crystal  symmetry  case  method  remark  result
amorphous GeS₂ network  -  one NH3 molecule, at the minimum-energy site of one simulation cell, centre 2.55 Å from the closest atom of the guest-free glass, closest contact N···Ge = 2.00 Å  r2SCAN+rVV10  not checked against measurements; a learned potential made the glass  insertion energy (from the gas phase, negative when bound) -1.95 eV; ZPE term in the dissolution energy 0.12 eV
F–Si(100)(2×1) with one Si–F bond per dimer atom  -  surface F atom (bonded to Zr of the adsorbate; 0.5 Å above the adsorbate-free surface's top heavy atom) beside reacted ZrCp(NMe2)3 (split into C9H17FN2Zr (with F from the slab, on F) and C2H6N (on Si)), surface coverage 0.85 nm⁻²  PBEsol ΔSCF on r2SCAN+rVV10 geometries  its lab check passed, but had no case like this; other products may be lower  F 1s binding energy (referenced to the vacuum level of the adsorbate-free surface, calibrated to one measured line) 689.56 eV
the reaction Ru(C6H6)(chd)* → Ru(chd)* + C6H6* on Ru(0001) precovered with 7.5 CO per nm²  -  1.59 nm² cell, chd: 1,3-cyclohexadiene  optB88-vdW//rev-vdW-DF2  the same calculation in rev-vdW-DF2 missed its lab check on clean surfaces' barriers; the path may rise further; any barrier to entering the layer is left out; only an estimate, as no saddle converged  apparent activation energy relative to the gas-phase reactant -0.94 eV
amorphous In-Ga-Zn oxide (In:Ga:Zn = 2:1:3)  -  O atom (neighbours Ga at 1.90 Å (which has 5 O), Zn at 1.91 Å (5 O), Zn at 1.92 Å (4 O)), defect-free, quenched sample 2, 1 eV broadening, energy scale calibrated to ZnO's measured peak  LAK with a full core hole on r2SCAN geometries  not checked against measurements; a learned potential made the glass  oxygen K-edge photoabsorption cross section at peak 1 of 2 0.88 Mb; σ_peak (O K-edge, 2nd of 2 peaks) 0.83 Mb
4H-SiC  P63mc  interstitial Rh, 4H polytype, charge 0, spin 1/2, about C1 symmetry, nucleus: Si with 4 C at 1.85 to 2.03 Å and 1 Rh at 2.26 Å, 1.97 Å from the atom with the most spin  hybrid DFT (HSE06)  -  Voronoi atomic spin population ρ 0.003 electrons; s contribution to the site's PAW-sphere spin magnetisation -0.002 electrons; local p-channel spin population (PAW-sphere projection) -0.006 electrons; d-orbital spin population in the atom's PAW sphere 0.008 electrons
wet-etch step in which aqueous NH₂O⁻ breaks the Si(OH)₂-Si bond on a Si(100)-like edge of the H-capped Si10 cage  -  explicit solvation by 3 further H2O, 1 mol dm⁻³ etchant, by an associative mechanism  ωB97M-V/SMD//B3LYP-D4  this method missed its lab check  electronic energy ΔE of the prereaction complex referenced to the free reactants -99.9 kJ mol⁻¹; electronic energy of transition state 1 (silicon–oxygen bond formation) referenced to the infinitely separated reactants -61.5 kJ mol⁻¹; electronic energy of intermediate 1 (adduct) referenced to the infinitely separated reactants -92.9 kJ mol⁻¹; ΔE‡_elec (separated reactants → TS2, Si–Si bond rupture) -87.9 kJ mol⁻¹; electronic energy of IM2 (bond cleaved, new group attached to the centre) with respect to the isolated reactants -110.2 kJ mol⁻¹; ΔE(TS3, H transfer) relative to isolated reactants -74.8 kJ mol⁻¹
InGaZnO4  P2/m  interstitial O next to interstitial O, with its cations ordered, net spin 1 μB at charge +1 and 0 μB at charge 0  DD-r2SCAN  one charge is never the lowest (negative U); the pair isn't bound at some charges  charge-state transition level (0/+1) referenced to the VBM 1.23 eV; donor ionization energy (0/+1) 2.85 eV
aqueous conversion of [Ti(C2H3O2)(H2O)5]²⁺ (pentagonal bipyramidal, doublet, ligand bound by 2 carboxyl O) to [Ti(C2H4O2)(OH)(H2O)4]²⁺ (octahedral, doublet, ligand bound by 1 carboxyl O, protonated at carboxyl O)  -  balanced by liquid water; ligand, in any protonation state: acetate  LC-ωPBE-D3(BJ)/SMD//B3LYP-D4 with no outer waters  not checked against measurements  ΔG°(25 °C) 16.0 kJ mol⁻¹
Si₂N₂O  Cmc2₁  C-C pair (CN–CN), global-minimum configuration found for each charge state  hybrid DFT (HSE06)  the supercell may bias an open shell's anisotropy; not checked against measurements  formation enthalpy change ΔHf of the defect (q = -1, EF = E_VBM) at -1.5% hydrostatic volumetric strain 157 meV; formation enthalpy change ΔHf of the defect (q = -1, EF = E_VBM) at +1.5% hydrostatic volumetric strain -161 meV; strain-induced shift in formation energy under -2% in-plane biaxial strain on (001), q = -1, EF = E_VBM 254 meV; strain-induced shift in formation energy under +2% in-plane biaxial strain on (001), q = -1, EF = E_VBM -292 meV; strain-induced shift in formation energy for charge state q = -1 with EF at the valence band maximum, uniaxial stress along [100], ε = -1% 51 meV; strain-induced shift in formation energy for charge state q = -1 with EF at the valence band maximum, uniaxial stress along [100], ε = +1% -59 meV
amorphous Ga₂O₃ network  -  reaction Ga-O + H2S → Ga-SH + H-O of one molecule with one Ga-O bond, for cleavage of one 1.79 Å bond chosen for its low transition- and final-state energies, with attack on Ga bound to 4 O and the leaving O bridging 2 Ga at 103°  r2SCAN+rVV10  not checked against measurements; a learned potential made the glass; the search is unsure in glasses with a metal  encounter complex energy relative to the infinitely separated molecule and glass -0.03 eV
zinc blende GaN with Li on 8.33% of the cation sites and Ti on 16.7% of the cation sites  -  stress-free, one quasi-random Ga36Ti8Li4N48 cell  DFT (r2SCAN)  not checked against measurements  total energy relative to the wurtzite structure 60.8 meV per formula unit
reaction cyclo[CH(SiI₃)CHCHCHCH]* → (Cp)* + SiI₃* on Si-terminated Mo₅Si₃(110)  -  -  rev-vdW-DF2  this method missed its lab check; the barrier may be far too high, as the path may not begin at the reactant's lowest pose; DFT didn't follow the whole path  activation barrier relative to the adsorbed reactant 0.88 eV; apparent activation energy relative to the gas-phase reactant -1.00 eV
In-Zn-O in the amorphous phase (In:Zn at. ratio 1:5)  -  O atom (bonded to 4 Zn at 1.96 to 2.04 Å) (the higher in coupling of 2 such), sample 5, generated by quenching, no defect introduced  HSE06 on r2SCAN geometries  such values missed their lab check; a learned potential made the glass  nuclear quadrupole coupling constant C_Q of ¹⁷O -2.62 MHz
layered hexagonal (held flat) BeO with Zn on 4.17% of the cation sites  -  stress-free, one quasi-random Be46Zn2O48 cell  r2SCAN+rVV10  -  effective coordination number of Be 3.0; mean Be bond length 1.555 Å; effective coordination number of Zn 3.0; mean Zn bond length 1.822 Å; effective coordination number of O 2.9; mean O bond length 1.557 Å
α-cristobalite SiO₂(101) surface with 4.9 single silanol groups per nm²  -  band of the Ru-N stretch of NH bonded to N and Ru (one mode per cell) at the reacting site after the step O-Ru(EtCp)* + N2H4 → O-Ru(NHNH2)* + EtCpH (earlier: Ru(EtCp)(dmpd) binds at O-H and loses dmpd as Hdmpd; dmpd = 2,4-dimethylpentadienyl), cell area 1.6 nm²  DFT-PBEsol  not checked against measurements; the product may have lower forms; less sure, as it couples to atoms that were held  out-of-plane IR intensity per cell 0.0 km/mol
reaction Cu(hfac)(vtms)* + H* → Cu(vtms)* + Hhfac* on Al-terminated θ-CuAl2(001) precovered with 13.7 H per nm²  -  1.83 nm² cell, Hhfac: hexafluoroacetylacetone (enol), hfac: hexafluoroacetylacetonate, vtms: vinyltrimethylsilane, SiC5H12  r2SCAN+rVV10//rev-vdW-DF2  the same calculation in rev-vdW-DF2 missed its lab check on clean surfaces' barriers; the surface itself rearranges; the layer rearranges into a higher form than its reference, and a lower one may exist; may include a further rebuilding of the surface; it binds differently on the clean surface; the clean surface's cell may differ in width; the clean surface's value is doubtful  ΔΔE_TS (covered − clean, each vs. gas phase) 2.06 eV